| Formula | Space group | System | Functional | out-of-plane strain normal to (001) [%] |
|---|---|---|---|---|
| tetragonal hafnium dihydride | - | -0.8% (001) biaxial strain | DFT (PBEsol) | 1.094 |
| gamma-TiCu | P4/nmm | +1% (001) biaxial strain | DFT (PBEsol) | -1.094 |